W3Ag [P2/m] by r2SCAN → average DOS within approximately ±0.2 eV of the Fermi level 0.673 states/eV per atom
orthorhombic Pb₄C₃Ge [Amm2, No. 38], +1% uniaxial strain along [001] by revPBE+D3(BJ) → average DOS within approximately ±0.2 eV of the Fermi level 0.165 states/eV per atom
tetragonal TaTiC₂ [P4/mmm, No. 123] by PBE → average DOS within approximately ±0.2 eV of the Fermi level 0.296 states/eV per atom, average Fermi velocity 6.970 10⁵ m/s
MgSiN2 [R3m] by PBE → crystallographic density Dx 3.002 g/cm³, mean nearest-neighbour distance 1.798 angstrom, unit-cell edge length a 3.103 angstrom, c-axis length 16.00 angstrom, mean bond length between the Mg site and its 4 nearest neighbours 2.021 angstrom [measured: MgSiN2 (Pna21): density 3.12 g/cm³ (X-ray density, X-ray powder diffraction)]
orthorhombic ordered Mg₀.₅Zn₀.₅O [Pmc2₁, No. 26], +2% uniaxial strain along [100] by r2SCAN+D3(BJ)-ATM → calculated electronic band gap 2.7 eV [measured: Mg0.5Zn0.5O (alloy): band gap 4.5 eV (film, metastable solid solution)]
monoclinic WMnB₈ [P2/m, No. 10] by LDA (remark: doubtful: it includes the strain energy of another functional's geometry) → formation enthalpy -0.2 eV atom⁻¹
zinc-blende GaSb, on the lattice of AlSb by PBE → compression modulus 43 GPa [measured: unstrained GaSb (4-coordinated, F-43m): bulk modulus 56.1 GPa]
tetragonal SrMg₂PAs [P4mm, No. 99] by RPBE → hole effective mass (harmonic mean over directions) 0.603 m_e